A gallium atom occupying a silicon lattice site adjacent to a vanadium atom occupying a silicon lattice site in 4H-SiC (hk configuration on Si sites, total magnetic moment 1 μ_B for q = -1 and 2 μ_B for q = -2) was studied in DD-r2SCAN + one-dimensional multiphonon theory with HSE06 coupling (remark: the pair isn't bound at some charges; such values missed their lab check badly, and real capture can be far faster), where its electron capture cross section by direct multiphonon emission at 300 K for the defect in charge state -1 equals 6.5e-19 cm².
An aluminum vacancy in theta-Al2O3 (Al site surrounded by 4 O atoms averaging 1.77 Å away, m_tot(q = +2) = 3 μB, m_tot(q = +1) = 2 μB) was studied in DD-r2SCAN + one-dimensional multiphonon theory with HSE06 coupling (remark: the same atoms are lower as another defect; the spin is unsure; the repulsion is overstated; such values missed their lab check badly, and real capture can be far faster), where its hole-capture cross section of the +1 charge state at 300 K, direct multiphonon process equals 8.1e-21 cm².
Within HISS + one-dimensional multiphonon theory with HSE06 coupling, a tungsten atom occupying a hafnium lattice site adjacent to an oxygen vacancy in baddeleyite-type HfO2 (O site surrounded by 3 Hf atoms averaging 2.08 Å away, m_tot(q = -2) = 2 μB, m_tot(q = -3) = 1 μB) (remark: the spin is unsure; other routes probably dominate; such values missed their lab check badly, and real capture can be far faster) is found to have an electron capture cross section by direct multiphonon emission at 300 K for the defect in charge state -2 of 1.2e-20 cm².
Within r2SCAN + one-dimensional multiphonon theory with HSE06 coupling, a mercury atom occupying a titanium lattice site in rutile TiO2 (P42/mnm) (N↑ − N↓ equivalent to 0 μB at q = +2 and 1 μB at q = +1) (remark: one charge is never the lowest (negative U); depends on the cell's size; the host also self-traps holes; other routes probably dominate; such values missed their lab check badly, and real capture can be far faster) is found to have a hole-capture cross section of the +1 charge state at 300 K, direct multiphonon process of 1.7e-17 cm².